At the GGA-PBEsol level, the band of the bend of SiH bonded to three Si (mixed with the wag of NH2 bonded to Si; 2 modes per cell) at the reacting site after the step N-H* + SiMe3(NMe2) → N-SiMe3* + HNMe2 on Si(100)-(2×1) with 0.5 ML NH2 and 0.5 ML H (one of each on every dimer, NH2 all on one side of the row) (1.2 nm² surface cell) (remark: not checked against measurements; the product may have lower forms; rough, from few k-points) shows an IIR per cell (in-plane, x + y) of 480 km/mol.